Calculated properties

Compound; Space group; System; Functional; Result
Bi3Sb2Te2; C2/m; -; r2SCAN+rVV10; "plasma frequency along a 3.23 eV; plasma frequency along b 1.66 eV; plasma frequency along c 3.41 eV; highest plasma frequency of any direction 3.55 eV"
tetragonal Sc4TiN5; I4/m, tetragonal; spin-orbit: if heavy; anisotropic Eliashberg theory in r2SCAN; superconducting temperature by anisotropic Eliashberg theory in r2SCAN, with any correction for spin-orbit coupling 0.3 K
double perovskite Ca2InTaO6; -; -; r2SCANh; "theoretical least direct gap 5.73 eV; theoretical band gap with spin-orbit coupling 5.50 eV; density 6.32 g/cm³; energy above competing phases -14 meV/atom"
Na3LaO3; Pm-3m; -; DD-r2SCANH with spin-orbit coupling; theoretical band gap 3.44 eV
monoclinic Ti4TaC4; C2/m, monoclinic; -; DFT (r2SCAN); net magnetic moment 0.00 μB/atom
cubic sodium thallide; Fd-3m, cubic; -; r2SCAN, with independent particles; "film's extinction coefficient k at 193 nm 1.43; film's refractive index n at 193 nm 0.53; thickness for an optical density of 3 at 193 nm 83 nm"
rhombohedral SrZr(BO3)2; R-3, rhombohedral; -; the Bethe-Salpeter equation for an X-ray absorption spectrum (on r2SCAN's bands); cross-section at the first peak of the O K edge by the Bethe-Salpeter equation 1.13 Mb
Ga4GeSb2Te; I-4; temperature: 300; DFT (r2SCAN); lattice thermal conductivity along c at 300 K by the Boltzmann equation in r2SCAN 11.89 W/(m K)
tetragonal Hf2NbIn; P4/mmm, tetragonal; -; r2SCAN+rVV10; bulk modulus 119 GPa
orthorhombic Ti3Sn2O10; Cmm2, orthorhombic; temperature: 300; PET-MAD, anharmonic (SCPH), on a structure that the potential relaxed and DFT didn't; "lowest static frequency in the superlattice at 300 K by SCPH in a learned potential 52 cm⁻¹; static frequency of the softest mode that doubles the cell at 300 K by SCPH in a learned potential 52 cm⁻¹; static frequency of the lowest optical mode at Γ, if it's polar, at 300 K by SCPH in a learned potential 56 cm⁻¹; anharmonicity σ, with zero-point motion, at 300 K by SCPH in a learned potential 0.27; vibrational free energy at 300 K by SCPH in a learned potential 47.3 meV per atom; temperature from which it is stable by SCPH in a learned potential 60 K"
CuGa5Se8; P-42m; -; DFT (r2SCAN); "shear modulus 27 GPa; Young's modulus 68 GPa"
orthorhombic ordered ZnSe0.8S0.2; Imm2, orthorhombic; -; Boltzmann equation in r2SCAN+rVV10; "share of the lattice thermal conductivity that is tunnelling between modes at 300 K by the Boltzmann equation in r2SCAN 1.55 %; ratio of the best direction's lattice thermal conductivity to the worst's at 300 K by the Boltzmann equation in r2SCAN 1.17; lattice thermal conductivity in its worst direction at 300 K by the Boltzmann equation in r2SCAN 13.59 W/(m K); mean width of the phonons, as a share of their frequency, at 300 K by the Boltzmann equation in r2SCAN 1.22 %; mean lattice thermal conductivity in r2SCAN with dispersion forces at 300 K 14.78 W/(m K)"